Computed values

Ca3Mn2O7 (Cmc21), neutral Mn vacancy, Mn-rich; r²SCAN+U; change of net moment: 1 μB
PbVO$_{3}$Cl (#62), (001) slab, O termination above PbO$_{2}$; r²SCAN+rVV10; filled surface states above valence top: 0.12 eV; tensile surface stress averaged over directions: 0.4 N/m
Sc16O15 (R-3m), (0001) surface, ending in half a plane of O over 4 Sc; r2SCAN meta-GGA; outer atoms move out from slab middle (O): -0.33 Å
K$_{2}$ReOCl$_{5}$ (potassium pentachlorooxorhenate(V)) (#62), (100) slab, half a plane of Cl termination above Cl, from the bulk band edges; HSE06 hybrid DFT; electron affinity: 4.1 eV